BN [F-43m], Be on B's site next to Mg on B's site, charge -1, spin 1/2, about Cs symmetry, nucleus: B with 4 N at 1.53 to 1.57 Å, 2.75 Å from the atom with the most spin, mean of 2 alike
functional: HSE06 hybrid DFT
remark: in a test radical the isotropic part was over 25% off the all-electron value
isotropic component of the boron-11 hyperfine interaction: -5.44 MHz
dipolar hyperfine coupling T of ¹¹B (A∥ = a_iso + 2T): 0.80 MHz